{"formula": "Sc3OsC4", "sg": "Immm", "case": "(112) surface", "xc": "r2SCAN+rVV10", "surface energy γ [J/m²]": 1.98}
{"formula": "rhombohedral Zr2Co17", "sg": "R-3m, #166", "case": "(0001) face", "xc": "r²SCAN", "surface energy γ [J/m²]": 2.37}
{"formula": "higher manganese silicide Mn4Si7", "case": "(113) face, nonmagnetic calculation", "xc": "GGA-PBEsol", "remark": "may be polar", "surface energy γ [J/m²]": 2.65}
{"formula": "triclinic Cu8Sn3MoS12", "sg": "P1, #1", "case": "(001) face", "xc": "r²SCAN", "surface energy γ [J/m²]": 0.20}
{"formula": "Na2CrF4", "sg": "P21/c", "case": "(10-2) surface", "xc": "r²SCAN", "surface energy γ [J/m²]": 0.27}
{"formula": "orthorhombic Ca2Rh3As3", "sg": "Immm, #71", "case": "(001) face", "xc": "r²SCAN", "surface energy γ [J/m²]": 0.73}
{"formula": "ullmannite-type BiIrSe", "case": "(100) face", "xc": "r²SCAN", "surface energy γ [J/m²]": 0.97}
{"formula": "monoclinic Rh2AuSn4", "sg": "C2/m, #12", "case": "(001) face", "xc": "r²SCAN", "surface energy γ [J/m²]": 0.90}
{"formula": "rhombohedral CoTiO3", "sg": "R-3, #148", "case": "(0001) face", "xc": "r²SCAN", "surface energy γ [J/m²]": 0.95}
{"formula": "hexagonal Ti5Sn3O", "sg": "P63/mcm, #193", "case": "(0001) face", "xc": "r²SCAN", "surface energy γ [J/m²]": 1.36}
{"formula": "double perovskite NiMnSc2O6", "case": "(11-3) face", "xc": "r2SCAN+U", "surface energy γ [J/m²]": 1.57}
{"formula": "orthorhombic K2Ag2SnTe4", "sg": "Fmm2, #42", "case": "(010) face", "xc": "r2SCAN+rVV10", "surface energy γ [J/m²]": 0.26}
{"formula": "Ni3Ge4", "sg": "C2/m", "case": "(310) surface, no spin", "xc": "r²SCAN", "surface energy γ [J/m²]": 1.16}
{"formula": "monoclinic LaBO3", "case": "(001) face", "xc": "r²SCAN", "surface energy γ [J/m²]": 0.67}
{"formula": "BaSnGe3O9", "sg": "P-6c2", "case": "(10-12) surface", "xc": "r²SCAN", "remark": "may be polar", "surface energy γ [J/m²]": 1.24}
{"formula": "tetragonal LiCuAl2Te4", "sg": "I-4, #82", "case": "(101) face", "xc": "r²SCAN", "surface energy γ [J/m²]": 0.39}